WNbSiGe (Pmm2) by DFT-PBEsol => lowest zone-center optical phonon frequency (negative if imaginary) 45.72 cm⁻¹, electron-phonon coupling constant λ 0.525, electronic mean free path at T = 300 K 5.401 nm
IrRh7 (Fm-3m) by DFT-r2SCAN => lowest zone-center optical phonon frequency (negative if imaginary) 120.5 cm⁻¹
Zr4NiSi (I422) by DFT-PBEsol => lowest zone-center optical phonon frequency (negative if imaginary) 66.15 cm⁻¹, phonon-limited basal-plane resistivity at 300 K 141.4 μΩ cm, c-axis electron-phonon resistivity at 300 K 71.31 μΩ cm, electron-phonon coupling constant λ 0.906, electronic mean free path at T = 300 K 1.599 nm
Rb2CrF4 (I4/mmm) by DFT-HSE06 => lowest zone-center optical phonon frequency (negative if imaginary) 66.55 cm⁻¹
TaIrPdNi (I-4m2) by MACE-MPA-0 (machine-learned potential) => lowest zone-center optical phonon frequency (negative if imaginary) 105.0 cm⁻¹
Sn2F3Br (Cmcm), on the lattice of Sn2F3I by DFT-PBEsol => lowest zone-center optical phonon frequency (negative if imaginary) -36.72 cm⁻¹, mean clamped-ion dielectric constant 4.286, long-wavelength refractive index n∞ averaged over polarisation directions 2.070
BaAgSeF (P4/nmm), +2% uniaxial deformation along [100] by DFT-r2SCAN => lowest zone-center optical phonon frequency (negative if imaginary) 46.21 cm⁻¹
stannane (C2/c) by rVV10 => lowest zone-center optical phonon frequency (negative if imaginary) 25.26 cm⁻¹
Sc4TiVNi6 (C2/m), at 10 GPa by DFT-r2SCAN => lowest zone-center optical phonon frequency (negative if imaginary) 47.36 cm⁻¹
beta1-Cu3Al (Fm-3m), +1% uniaxial deformation along [001] by DFT-HSE06 => lowest zone-center optical phonon frequency (negative if imaginary) 152.2 cm⁻¹
Sc2SbBi (P6_3/mmc), at 4 GPa by DFT-HSE06 => lowest zone-center optical phonon frequency (negative if imaginary) 62.97 cm⁻¹
iron digermanide (I4/mcm) by DFT-r2SCAN => lowest zone-center optical phonon frequency (negative if imaginary) 130.6 cm⁻¹